Compound; Case; Method; Result
Co(Me-amd) adsorbed on Si-terminated CoSi2(111); Me-amd: N,N'-dimethylacetamidinate; rev-vdW-DF2; "shortest adsorbate-to-substrate Co–Si bond distance 2.26 Å; minimum Co-Co bond length between adsorbate and surface 2.54 Å; shortest adsorbate-to-substrate N–Si bond distance 1.83 Å; r_max(C–N), adsorbate-internal bonds 1.47 Å; C–C bond length in the adsorbate 1.50 Å; cobalt–nitrogen bond length in the adsorbate 1.90 Å"
Co(CH2CHCH) on the Co/Si-terminated (100) surface of CoSi; -; rev-vdW-DF2; "shortest adsorbate-to-substrate Co–Si bond distance 2.19 Å; minimum Co-Co bond length between adsorbate and surface 2.53 Å; shortest adsorbate-to-substrate C–Co bond distance 1.92 Å; r_max(Co–C), adsorbate-internal bonds 2.11 Å; r_max(C–H), adsorbate-internal bonds 1.10 Å; maximum C–C bond distance in the adsorbate 1.42 Å"